DFT results

r2SCAN predicts that Au₇Ag₄Pd (P3m1) has a bulk modulus of 137 GPa.